DFT results

Zr₅Pb₃Te (space group #193)
functional: DFT-r2SCAN
H₂ uptake by weight in the first reaction step: 0.04 %